Simulation summary

the gas-phase oxidative addition Ir(acac)(CO) + CH4 → IrH(acac)(CH3)(CO), acac: acetylacetonate by r2SCAN-D4//ωB97X-D3(BJ) (remark: the same calculation in ωB97M-V missed its lab check on activation energies) => TS enthalpy at 298 K relative to separated reactants (singlet pathway, step 2 of 2) -92.7 kJ mol⁻¹
the gas-phase ligand exchange InF3 + BH3 → InHF2 + BH2F by CCSD(T)//ωB97X-D3(BJ) (remark: not checked against measurements; its basis overbinds saddles with such heavy atoms, so the barrier is probably too low) => TS enthalpy at 298 K relative to separated reactants (singlet pathway, step 2 of 2) -126.7 kJ mol⁻¹